isolated Ru adatom on a pseudomorphic Pd monolayer on Cu(111)
functional: r2SCAN+rVV10
remark: a lower site may have been missed; the adatom is metastable, as it's lower once it enters or rearranges the surface; the adatom is partly embedded, or the surface buckles under it; the added element's arrangement is assumed
energy change for site exchange with a surface atom: -0.867 eV

decomposition of surface-bound MoO2I2 to surface-bound MoO2I and iodine adatom on Mo(321)
functional: RPBE//rev-vdW-DF2
remark: this method puts whole depositions too far uphill
reaction energy for separately adsorbed reactants and products: -0.24 eV

Ta in No. 229, N interstitial, 108 atoms in the defect-free supercell
functional: r2SCAN meta-GGA
largest eigenvalue of the elastic dipole tensor: 14.4 eV

Al(N(CH3)2)F2 adsorbed on Al/Co-terminated CoAl(110)
functional: r2SCAN+rVV10//rev-vdW-DF2
remark: the same calculation in rev-vdW-DF2 missed its lab check; the slab's lower magnetic state isn't used
adsorption energy E_ads (negative = bound): -2.42 eV
formation energy referenced to solid Al and gas-phase CH4, NH3, HF and H2: -3.21 eV

SiI4_ads → SiI3_ads + I_ads on silicon-terminated CoSi2(111)
functional: optB88-vdW//rev-vdW-DF2
remark: the same calculation in rev-vdW-DF2 missed its lab check
intrinsic activation energy of the surface step, from the adsorbed reactant: 0.24 eV
apparent activation barrier, referenced to the gas-phase reactant: -0.62 eV

amorphous SiO2 with 4.1 OH/nm², inhibitor layer of benzoic acid (bound by PhCOOH + OH* → C7H5O2* + H2O), 1.45 nm² surface unit cell
functional: r2SCAN+rVV10
remark: this method missed its lab check on layers' densities and losses; one patch of a glass that a learned potential made; the slab has a lower form
reaction energy per newly adsorbed molecule as the surface density rises from 0 to 0.7 molecules/nm²: -0.40 eV
reaction energy per newly adsorbed molecule as the surface density rises from 0.7 to 1.4 molecules/nm²: -0.08 eV
reaction energy per newly adsorbed molecule as the surface density rises from 1.4 to 2.1 molecules/nm²: 0.06 eV
reaction energy per newly adsorbed molecule as the surface density rises from 2.1 to 2.8 molecules/nm²: 0.04 eV
reaction energy per newly adsorbed molecule as the surface density rises from 2.8 to 3.4 molecules/nm²: 0.09 eV
reaction energy per newly adsorbed molecule as the surface density rises from 3.4 to 4.1 molecules/nm²: 0.53 eV

amorphous Ga-Zn oxide (Ga:Zn = 1:5), Zn atom (bonded to 3 O and 1 H; to 4 O without the defect; 1.77 Å from the defect) at an O vacancy holding two H (charge 0; as two H on metals; the missing O was bonded to 2 Ga and 1 Zn; nearest metals Ga at 1.7 Å, Zn at 1.9 Å, Ga at 2.9 Å, Zn at 3.4 Å and Zn at 3.6 Å)
functional: LAK on r2SCAN geometries
remark: such values missed their lab check; a learned potential made the glass; includes a lasting rearrangement of the glass
zinc-67 quadrupolar coupling C_Q: 24.7 MHz

free-standing (100) slab of polar orthorhombic (Pca21) HfO2 with 6 cation layers, polar axis c, 1×2 cell, bare, doped with 2 N for O and 1 O vacancy per 51 Å² cell, dopants in the second cation layer
functional: r2SCAN+rVV10
remark: not checked against measurements
mean number of cations bound to N: 4
average bond length d_avg at the N site: 2.115 Å
average net Bader charge per N atom: -1.69 e
distance between the two closest N atoms: 3.94 Å
d_min(N–V_O): 2.50 Å
change in bond vectors far from the dopant atoms (mean): 0.05 Å

free-standing (110) film of 3 cation layers cut from zinc blende (F-43m) GaN, indices based on a 4.5 × 4.5 × 4.5 Å unit cell, bare surfaces
functional: one-shot HSE06 on r2SCAN+rVV10 orbitals and geometries
remark: this method missed its lab check; the k-mesh can miss a band edge
mean bulk-based ionization potential (IP) of the top and bottom surfaces: 6.54 eV

oxygen vacancy near the a-SiO2/a-InGaZnO4 interface, distance to interface 2 = 0.1 Å, in a-SiO2, neighbors 2 × In, 1 × Si, EF − E_VBM(a-InGaZnO4) = 0, μ from the O2 molecule
functional: HISS
remark: one site in one model; a nearby site is lower; a lower state of another sort isn't counted; not checked against measurements
defect formation energy in charge state +2: -0.15 eV

amorphous In-Ga-Zn-O (In:Ga:Zn = 5:1:3), Zn atom (bonded to 4 O and 1 H; to 4 O without the defect; 1.99 Å from the defect) at an O vacancy holding two H (charge 0; as two H on metals; the missing O was bonded to 2 In and 1 Zn; nearest metals In at 2.1 Å, In at 2.1 Å, Zn at 2.2 Å, In at 3.2 Å and Zn at 3.2 Å)
functional: HSE06 on r2SCAN geometries
remark: such values missed their lab check; a learned potential made the glass
zinc-67 quadrupolar coupling C_Q: 17.5 MHz

the gas-phase dissociative ionization e⁻ + RhMe(CO) → RhMe + CO⁺ + 2 e⁻
functional: CCSD(T)//ωB97X-D3(BJ)
remark: not checked against measurements; some of this molecule's thresholds have a large triples correction; a ground state's spin is unsure
Eth (thermochemical, 0 K): 16.17 eV